Computed values

Task: estimate the HSE06 result for trigonal Li<sub>3</sub>ScBi<sub>2</sub> in P-3m1 (keeping the Li<sub>3</sub>YBi<sub>2</sub> lattice).
Answer: DOS near E<sub>F</sub> (about ±0.2 eV) 0.072 states/eV per atom

Task: estimate the GAM result for SnAsTe3 in P21/m.
Answer: DOS near E<sub>F</sub> (about ±0.2 eV) 0.448 states/eV per atom

Q: What does LDA give for hexagonal VCrGaC in P6<sub>3</sub>mc?
A: The DOS near E<sub>F</sub> (about ±0.2 eV) is 0.723 states/eV per atom.

Task: estimate the TPSS result for Ni2MnGa in I4/mmm (at 15 GPa).
Answer: DOS near E<sub>F</sub> (about ±0.2 eV) 0.377 states/eV per atom, Fermi-surface average of v<sub>F</sub> 5.007 10⁵ m/s, degree of spin polarisation around E<sub>F</sub> 18.50 % and largest local magnetic moment (spin contribution) 3.132 μ_B
In experiments on Ni2MnGa (L2_1, Fm-3m) at ambient pressure, the ordered moment is 2.74 μB (for Mn, extrapolated to 0 K, polarised neutron scattering).

Q: What does PBEsol give for cubic niobium monoxide in Pm-3m (under uniaxial strain of +1.5% in the [111] direction, other dimensions fixed)?
A: The DOS near E<sub>F</sub> (about ±0.2 eV) is 0.385 states/eV per atom, the energy difference ΔE with respect to the unstrained lattice is 3.326 meV atom⁻¹ and the uniaxial stress (tension positive) is 6.011 GPa.

Q: What does LDA (VWN) give for cubic TiCo in Pm-3m (uniaxially strained by -2.4% along [111])?
A: The DOS near E<sub>F</sub> (about ±0.2 eV) is 1.340 states/eV per atom and the Fermi-surface average of v<sub>F</sub> is 3.300 10⁵ m/s.

Task: estimate the WC result for AlB2-type niobium diboride.
Answer: DOS near E<sub>F</sub> (about ±0.2 eV) 0.333 states/eV per atom and Fermi-surface average of v<sub>F</sub> 8.302 10⁵ m/s

Task: estimate the r²SCAN result for Ni7Si in Fm-3m (-1.2% uniaxial strain along [111]).
Answer: DOS near E<sub>F</sub> (about ±0.2 eV) 0.912 states/eV per atom, degree of spin polarisation around E<sub>F</sub> -59.07 % and largest local magnetic moment (spin contribution) 0.776 μ_B